Computed values

HSE run on Fe6Ga2B (space group P-62m) finished: magnetic moment = 1.78 μB/atom
r²SCAN run on orthorhombic Co₂PtNi₃ (space group Amm2, #38) finished: magnetic moment = 1.08 μB/atom
r²SCAN run on tetragonal EuZnSbF(101) surface (space group P4/nmm, #129), 7.7 Å film finished: magnetic moment = 1.75 μB/atom
HISS run on La2Fe3 (space group P-3m1), (10-10) surface, 3.5 Å film finished: magnetic moment = 1.13 μB/atom